Computed values

When the lithium indium oxide Li₅InO₄ (P2/m) is calculated with r2SCAN+rVV10, the computed smallest valence-to-conduction band gap at the same k-point is 4.208 eV.
When the Ag-Ni-In compound Ag₂Ni₃In (R-3m) (same cell size and shape as Mg₂Ni₃In) is calculated with mBEEF, the density of electronic states g(E) within roughly 0.2 eV on either side of the Fermi level is 0.740 states/eV per atom.
When V₂NP (P6₃/mmc) is calculated with TPSS, the density of electronic states g(E) within roughly 0.2 eV on either side of the Fermi level is 0.671 states/eV per atom.
We ran PET-MAD-S 1.6 (machine-learned potential) on In₆PSb₅ (P3m1) and found that its G_Hill is 20.59 GPa, its Young's modulus (Voigt–Reuss–Hill average) is 53.69 GPa, its elastic modulus C11 is 75.03 GPa, its elastic modulus C12 is 33.06 GPa, its elastic modulus C13 is 25.92 GPa and its elastic modulus C33 is 90.66 GPa.